cubic RuTaLiSi (No. 216); r2SCAN-L; m_e*: 0.37 m₀
orthorhombic Ca2Sr2SO3 (No. 44); GGA-PBEsol; m_e*: 0.49 m₀
rhombohedral InGeTe3 (No. 148), two-dimensional crystal, 2-layer; HSE06+D3 (remark: doubtful); m_e*: 0.11 m₀
Ag3AsS3 (R3c); DFT-LDA (remark: doubtful); m_e*: 0.44 m₀